Simulation summary

Formula  Case  Functional  Remark  log10 of the summed rate of all one-step unimolecular decomposition pathways in s⁻¹ at 100 °C  log10 of the summed rate of all one-step unimolecular decomposition pathways in s⁻¹ at 200 °C  log10 of the summed rate of all one-step unimolecular decomposition pathways in s⁻¹ at 300 °C  log10 of the summed rate of all one-step unimolecular decomposition pathways in s⁻¹ at 400 °C  Temperature at which the overall one-step unimolecular dissociation rate reaches 0.01 s⁻¹ [°C]
gaseous cyclo[CH2CH2CH2CH2CHCH]  10 Pa partial pressure, N2 buffer gas at 100 Pa  unimolecular rate theory on r2SCAN-D4//PBE0-D3(BJ)  the same calculation in ωB97M-V missed its lab check on main-group rates; faster routes may be missing  -19.5  -12.7  -8.2  -5.0  530
gaseous Al(C2H5)2(acac)  10 Pa in 100 Pa of N2, acac: acetylacetonate  unimolecular rate theory on PBE0-D3(BJ)  the same calculation in ωB97M-V missed its lab check on main-group rates  -17.5  -11.0  -6.4  -2.6  420
gaseous Si(CH3)3(OH)  10 Pa in 100 Pa of N2  unimolecular rate theory on ωB97M(2)//PBE0-D3(BJ)  the same calculation in ωB97M-V missed its lab check on main-group rates; faster routes may be missing  -24.0  -16.2  -11.1  -7.5  650
gaseous SiCl2(CH3)2  10 Pa partial pressure, N2 buffer gas at 100 Pa  unimolecular rate theory on ωB97M(2)//PBE0-D3(BJ)  the same calculation in ωB97M-V missed its lab check on main-group rates; faster routes may be missing  -32.3  -22.6  -16.2  -11.5  730
gaseous AlH2I  10 Pa partial pressure, N2 buffer gas at 100 Pa  unimolecular rate theory on PBE0-D3(BJ)  the same calculation in ωB97M-V missed its lab check on main-group rates  -25.3  -17.6  -12.6  -9.1  790
gaseous Al(CH3CH(CH2)CH3)Br2  10 Pa partial pressure, N2 buffer gas at 100 Pa  unimolecular rate theory on ωB97M(2)//PBE0-D3(BJ)  the same calculation in ωB97M-V missed its lab check on main-group rates  -5.0  -1.3  1.2  2.9  175
gaseous Zr(CH3)2Cp2  10 Pa partial pressure, N2 buffer gas at 100 Pa  unimolecular rate theory on ωB97M(2)//PBE0-D3(BJ)  the same calculation in ωB97M-V missed its lab check on main-group rates; faster routes may be missing  -10.4  -5.6  -2.4  -0.2  315
gaseous SiCl3OCH(CH2N(CH3)2)(CH3)  10 Pa partial pressure, N2 buffer gas at 100 Pa  unimolecular rate theory on ωB97M-V//PBE0-D3(BJ)  this method missed its lab check on main-group rates; faster routes may be missing  -18.1  -11.2  -6.7  -3.5  455
gaseous Al(CH3CH(CH3)O)(C2H5)2  10 Pa partial pressure, N2 buffer gas at 100 Pa  unimolecular rate theory on r2SCAN-D4//PBE0-D3(BJ)  the same calculation in ωB97M-V missed its lab check on main-group rates  -6.3  -2.1  0.6  2.5  205
gaseous SiCl3N(C(CH3)(NCH(CH3)2))(CH(CH3)2)  10 Pa partial pressure, N2 buffer gas at 100 Pa  unimolecular rate theory on CCSD(T)//PBE0-D3(BJ)  the same calculation in ωB97M-V missed its lab check on main-group rates; faster routes may be missing  -19.5  -12.6  -8.0  -4.6  490
gaseous Hf(N(CH3)2)4  10 Pa partial pressure, N2 buffer gas at 100 Pa  unimolecular rate theory on ωB97M-V//PBE0-D3(BJ)  this method missed its lab check on main-group rates  -11.5  -6.4  -2.9  -0.2  330
gaseous Al(CH3CH(CH2)CH3)2(iPr-amd)  10 Pa in 100 Pa of N2, iPr-amd: N,N'-diisopropylacetamidinate  unimolecular rate theory on r2SCAN-D4//PBE0-D3(BJ)  the same calculation in ωB97M-V missed its lab check on main-group rates  -11.6  -6.4  -3.0  -0.6  335